Simulation summary

Calculations on tetragonal Cs₂HfIBr₅ (space group I4mm) with r²SCAN+rVV10 yield a V/N of 36 Å³/atom.

Calculations on orthorhombic RbCuMgSe₂ (space group Cmme) with r²SCAN with spin–orbit coupling yield a hole-band spin splitting of 0.00 meV, a valence-band linear Rashba/Dresselhaus spin-splitting coefficient of 0.00 eV Å, a spin splitting Δ_CB of 0.00 meV and a coefficient α of the linear-in-k spin splitting in the conduction band of 0.00 eV Å.